Calculated properties

Crystal & Case & Functional & Calculated band gap [eV] \\
\hline
tin sulfide (SnS$_{2}$) & two-dimensional crystal & PBE & 1.6 \\